According to rev-vdW-DF2, an ordered monolayer of the carboxylic acid C9H18O2 (R-COOH → RCOO* + H*, R = octyl, H* on a surface anion) on bare anatase TiO2(101) slab (coverage 5.17 molecules nm⁻², 2 per surface cell) (remark: this kind of calculation missed its lab check) has a film thickness from the topmost atom of the uncoated substrate to the topmost atom of the monolayer, ignoring hydrogen of 12.2 angstrom.
At the RPBE on r2SCAN geometries level, Pd diffusing by the vacancy mechanism in nickel monoaluminide (Pm-3m, No. 221) (Ni-site substitutional–vacancy pair, vacancy also on the Ni site) (remark: not checked against measurements) shows a vacancy–solute binding energy, positive for attraction of 0.02 eV.
According to HSE, a 2Si+1Al-backed N dangling-bond trap near Si3N4 on polar-face Al0.25Ga0.75N (1.2 Å into the amorphous Si3N4 from interface 1, the metal face, (0001), of Al0.25Ga0.75N against Si3N4, total charge 0, reaction: N• + H2 → N-H + H) (remark: one path at one site in one model; the released atom ends up bonded, not free; an end point may not be fully relaxed; the start is hardly a minimum; the path dips below its end; not checked against measurements) has a ΔE_rxn of -0.70 eV.
At the ωB97M-V//ωB97X-D3(BJ) level, the gas-phase dissociative ionization e⁻ + Rh(SiH3)(CO)2 → Rh(CO)2 + SiH3⁺ + 2 e⁻ (remark: not checked against measurements) shows a thermochemical threshold at 0 K of 10.89 eV.
At the r2SCAN with HSE06 band edges level, a Bi substitutional on Hf in ordered Hf0.5Zr0.5O2 (Cmmm, No. 65) (under the most favourable growth conditions for the dopant, Δμ_Bi = -1.56 eV and Δμ_Hf = -9.21 eV relative to the elemental phases) (remark: the host itself is unstable; the chemical potentials are unsure; not checked against measurements) shows a defect formation energy of the +1 charge state for EF at the valence band edge of -0.71 eV, a defect formation energy of the 0 charge state for EF at the valence band edge of 1.32 eV, a defect formation energy of the -1 charge state for EF at the valence band edge of 3.06 eV and a formation energy (EF = Eg/2) of 0.41 eV.
According to transition-state theory on HSE06-D3(BJ)//r2SCAN+rVV10, the reaction [CH3O3S]* + Mo(CO)6 → [CH3O3S]Mo(CO)5* + CO at a full inhibitor layer of methanesulfonic acid (bound by MeSO3H + OH* → CH3SO3* + H2O; 3.4 per nm²) on a-SiO2 with an OH site density of 4.1 sites/nm² (1.45 nm² slab cell, gas phase at 10 Pa) (remark: not checked against measurements; one patch of a glass that a learned potential made; the slab has a lower form; with estimated vibrations) has a lg(r_net / s⁻¹) per site, competing pathways excluded, T = 150 °C of -10.8, a lg(r_net / s⁻¹) per site, competing pathways excluded, T = 250 °C of -8.7 and a lg(r_net / s⁻¹) per site, competing pathways excluded, T = 350 °C of -7.2.
At the transition-state theory on rev-vdW-DF2//r2SCAN+rVV10 level, (dimethylamino)trimethylsilane adsorbed on Cu2O(100) with 5.6 bridging OH/nm² (model of native copper oxide) (simulation cell cross-section 1.43 nm²) (remark: not checked against measurements) shows an Arrhenius parameter Ea of molecular desorption at 250 °C of 0.75 eV, a lg(k_des/s⁻¹), molecular desorption, T = 150 °C of 8.8, a lg(k_des/s⁻¹), molecular desorption, T = 250 °C of 10.5, a lg(k_des/s⁻¹), molecular desorption, T = 350 °C of 11.7 and a lg(k_des/s⁻¹), molecular desorption, T = 450 °C of 12.5.
According to r2SCAN-D4//ωB97X-D3(BJ), the gas-phase reaction Hf(MeCp)2(CH3)2 + Si(NH2)4 → Hf(NHSi(NH2)3)(MeCp)2(CH3) + CH4 (second reactant: a molecular model of an amino group; surface modeled: silicon nitride) (remark: not checked against measurements) has a H(products) − H(reactants) at 298 K of -115.8 kJ/mol.